Computed values

harmonic transition-state theory on r²SCAN+rVV10//rev-vdW-DF2 gives the elementary step CHC(O)O* + * → CHCO* + O* on Cu(111) (remark: the same calculation in rev-vdW-DF2 missed its lab check on barriers) a log10 k_f(200 °C) in s⁻¹ of 9.0, a log10 k_f(300 °C) in s⁻¹ of 9.7, a log10 k_f(400 °C) in s⁻¹ of 10.2 and a log10 of the reverse rate constant in s⁻¹ at 300 °C, per site at unit coverages of 8.8.
PBEsol predicts that Al/F co-substituted rutile TiO2 (1 Ti-site Al and 1 O-site F per 8 f.u.) (most stable configuration found, (001)-oriented film, -2% in-plane biaxial strain, Cm symmetry, axes of the ideal rutile cell, a ≤ b) (remark: not checked against measurements) has an a of 4.491 angstrom, a unit cell parameter b of 4.491 angstrom, a lattice constant c of 2.976 angstrom, a formula-unit volume of 30.01 Å^3 and a largest departure of a unit-cell angle from 90° of 1.0 °.
rev-vdW-DF2 gives CH3NC(CH3)NCH* + O* -> CH3NC(CH3)NC* + OH* on Ni (111) (remark: this method missed its lab check) a reaction barrier referenced to the separately adsorbed reactants of 1.38 eV.
ωB97M-V/SMD//B3LYP-D4 predicts that the aqueous cleavage of the Si-N bond of Si(OH)3-N(SiH3)2 (a cluster model of silicon nitride) by F⁻ (3 further explicit waters, etchant at 1 mol/L, associative path) (remark: this method missed its lab check) has a ΔE_elec of the product complex vs. separated reactants of -67.0 kJ/mol.